Within HSE06, a Cl_i center in tetragonal lead titanate (remark: the guest may have taken a host atom's site) is found to have a nearest-neighbour distance dNN of Cl (neighbour: Ti), charge +3 of 2.45 angstrom.